{"compound": "TaNbCo6", "space_group": "P4/mmm", "system": "W substituting for Ta, 1 in 4", "method": "MACE-MPA-0 (machine-learned potential)", "substitution energy [eV]": 0.66}
{"compound": "BiAl3O6", "space_group": "R3", "system": "Ge substituting for Bi, 1 in 4", "method": "DFT-PBE", "substitution energy [eV]": 0.33}
{"compound": "Ta3AlC2", "space_group": "P6_3/mmc", "system": "Si_Al center, sublattice concentration 1/8", "method": "MACE-MPA-0 (machine-learned potential)", "substitution energy [eV]": 0.49}
{"compound": "In2GaP2Sb", "space_group": "P3m1", "system": "Pb_Ga center, sublattice concentration 1/4", "method": "DFT-PBEsol", "remark": "doubtful", "substitution energy [eV]": 1.08}
{"compound": "Zr2CS MAX phase", "space_group": "P6_3/mmc", "system": "N_C center, sublattice concentration 1/8", "method": "PET-OMat-S (machine-learned potential)", "substitution energy [eV]": -1.27}
{"compound": "A15 Nb3Sn", "space_group": "Pm-3n", "system": "Al_Sn center, sublattice concentration 1/8", "method": "DFT-PBEsol", "substitution energy [eV]": 0.17}
{"compound": "ZrSiC2", "space_group": "R3m", "system": "In_Si center, sublattice concentration 1/7", "method": "AM05", "remark": "doubtful: it includes the strain energy of another functional's geometry", "substitution energy [eV]": 1.94}
{"compound": "NaCl-type SnP", "system": "Bi_Sn center, sublattice concentration 1/16", "method": "r2SCAN+D3(BJ)-ATM+SOC", "remark": "doubtful: it includes the strain energy of another functional's geometry", "substitution energy [eV]": 0.54}
{"compound": "PdTe2", "space_group": "Pa-3", "system": "Cu substituting for Pd, 1 in 8", "method": "WC", "remark": "doubtful: it includes the strain energy of another functional's geometry", "substitution energy [eV]": 1.01}
{"compound": "HfMoCN", "space_group": "P3", "system": "W_Mo center (6-fold site), sublattice concentration 1/9", "method": "DFT-r2SCAN", "remark": "doubtful: it includes the strain energy of another functional's geometry", "substitution energy [eV]": 0.01}
{"compound": "Li3Bi", "space_group": "P63/mmc", "system": "Sb substituting for Bi, 1 in 6", "method": "SevenNet-l3i5+D3(BJ) (machine-learned potential)", "substitution energy [eV]": -0.41}
{"compound": "Be3ZnO4", "space_group": "Amm2", "system": "Cl_O center (next to 4 Be), sublattice concentration 1/16", "method": "DFT-PBE", "substitution energy [eV]": 5.08}
{"compound": "TiSnS2Se2", "space_group": "P3m1", "system": "In_Sn center, sublattice concentration 1/4", "method": "PBE+D3(BJ)", "substitution energy [eV]": 0.43}
{"compound": "TaVO5", "space_group": "Pnma", "system": "Ti_V center, sublattice concentration 1/4", "method": "WC", "remark": "doubtful: it includes the strain energy of another functional's geometry", "substitution energy [eV]": 0.56}
{"compound": "Hf4CN3", "space_group": "R-3m", "system": "B_N center (site 1 of 2), sublattice concentration 1/12", "method": "DFT-PBEsol", "substitution energy [eV]": 2.57}
{"compound": "Si4GeC3", "space_group": "P-43m", "system": "N_Ge center, sublattice concentration 1/4", "method": "DFT-PBEsol", "remark": "doubtful: it includes the strain energy of another functional's geometry", "substitution energy [eV]": -4.77}